Q: What does transition-state theory on PBEsol with r²SCAN+rVV10's prefactor give for an isolated Cu atom adsorbed at the B-type ledge of Ag(111) (triangular microfacet geometry) (remark: the same calculation in r2SCAN+rVV10 missed its lab check on barriers; only a scale, as the barrier is under 3 kT)?
A: The terrace diffusion hop rate per path at 100 °C is 1.3e+11 s⁻¹, the terrace diffusion hop rate per path at 250 °C is 2.9e+11 s⁻¹ and the terrace diffusion hop rate per path at 400 °C is 4.5e+11 s⁻¹.